DFT results

formula, symmetry, method, onset of direct absorption at 1 per μm [eV], theoretical onset above band gap [eV], onset of direct absorption at 10 per μm [eV], direct absorption at 589 nm [per μm], efficiency of an ideal solar cell 0.5 μm thick by direct absorption [%]
tetragonal Cl7Cs2Mn2Tl, #139, r²SCAN+U+rVV10 shifted to the HSE06 gap, 5.52, 0.07, 5.71, 0.00, 0.0